ωB97M-V/SMD//B3LYP-D4 predicts that the intermediate in the aqueous cleavage of the Si-H bond of SiH(SiH3)2-H (a cluster model of silicon) by HF2⁻ (1 further explicit water, etchant at 1 mol/L, associative path; at this point: adduct) has a Si-H WBO (bond to leaving group) of 0.93, an IAO charge on the central Si atom of 0.37 e, a partial charge on the leaving hydrogen from intrinsic atomic orbital analysis of -0.15 e and a Si–F Wiberg index for the newly created bond of 0.22. ωB97M-V/SMD//B3LYP-D4 predicts that the intermediate in the aqueous oxidation of the Si-H bond of SiH(SiH3)2-H (a cluster model of silicon) by HO2⁻ (3 further explicit waters, etchant at 1 mol/L, multistep oxidation; at this point: adduct) has a Si-H WBO (bond to leaving group) of 0.77, an IAO charge on the central Si atom of 0.36 e, a partial charge on the leaving hydrogen from intrinsic atomic orbital analysis of -0.26 e and a Si–O Wiberg index for the newly created bond of 0.30. ωB97M-V/SMD//B3LYP-D4 gives the intermediate in the aqueous cleavage of the Si-H bond of Si(SiH3)3-H (a cluster model of silicon) by water (helped by F⁻) (3 further explicit waters, etchant at 1 mol/L, associative path; at this point: adduct) a Si-H WBO (bond to leaving group) of 0.64, an IAO charge on the central Si atom of 0.26 e, a partial charge on the leaving hydrogen from intrinsic atomic orbital analysis of -0.29 e and a Si–O Wiberg index for the newly created bond of 0.33. ωB97M-V/SMD//B3LYP-D4 predicts that the intermediate in the aqueous cleavage of the Si-H bond of SiH(GeH3)2-H (a cluster model of SiGe) by HF (3 further explicit waters, etchant at 1 mol/L, associative path; at this point: adduct) has a Si-H WBO (bond to leaving group) of 0.91, an IAO charge on the central Si atom of 0.60 e, a partial charge on the leaving hydrogen from intrinsic atomic orbital analysis of -0.16 e and a Si–F Wiberg index for the newly created bond of 0.30.